{"formula": "Mg6MnAs2", "sg": "P-62c", "xc": "mBEEF", "remark": "not the ground state", "magnetic moment per atom [μB per atom]": 0.40}
{"formula": "Co4Pt", "sg": "I4/m", "xc": "GGA-PBEsol", "magnetic moment per atom [μB per atom]": 1.39}